{"formula": "CoNi2", "sg": "Immm", "xc": "DFT-r2SCAN", "remark": "without LO-TO splitting", "highest-frequency Γ mode without LO–TO splitting [1/cm]": 269}
{"formula": "cubic SiAs4Se8", "sg": "F-43m", "xc": "HSE06+SOC", "intrinsic Seebeck coefficient at 600 K with DOS scattering [μV K⁻¹]": -763, "intrinsic Seebeck coefficient at 900 K with DOS scattering [μV K⁻¹]": -525}